compound; symmetry; case; method; calculated lowest direct bandgap [eV]
CsVO3; Pbcm, orthorhombic; on the r2SCAN structure; G0W0 from PBE; 5.45